Formula	Case	Method	Remark	Decadic logarithm of the rate coefficient in s⁻¹ for reaction out of the adsorbed state at 250 °C
methylated amorphous SiO2 (a model of SiOCH), with 2.8 Si-CH3 and 1.4 OH per nm²	reaction O-H* + Ru(EtCp)2 → O-Ru(EtCp)* + EtCpH (Ru(EtCp)2 = bis(ethylcyclopentadienyl)ruthenium) at a full inhibitor layer of butylphosphonic acid (bound by BuPO3H2 + OH* → PC4H10O3* + H2O; 0.7 per nm²), 1.45 nm² cell, gas at 10 Pa	transition-state theory on HSE06-D3(BJ)//r2SCAN+rVV10	not checked against measurements; one patch of a glass that a learned potential made; the slab may have a lower form; with estimated vibrations	-13.2